Task: estimate the PBEsol ΔSCF on r2SCAN+rVV10 geometries result for a surface Pt atom (bonded to H and 9 Pt, and to 2 B of the adsorbate; 0.2 Å above the adsorbate-free surface's top heavy atom) beside reacted B2H6 (split into B2H3 (on Pt) and 3 × H (on Pt)) on clean (111) surface of platinum (adsorption density 0.94 nm⁻²) (remark: its lab check passed, but had no case like this; other products may be lower).
Answer: BE(Pt 4f7/2) relative to the Fermi edge with single-line experimental calibration 71.94 eV and Pt 4f7/2 binding energy shift relative to the substrate peak 0.88 eV